crystal  symmetry  system  method  electron affinity (EA) [eV]
MgS₂SeZn₂(100) surface  I4̄m2, #119  film thickness 4.0 Å  DFT-PBE  3.3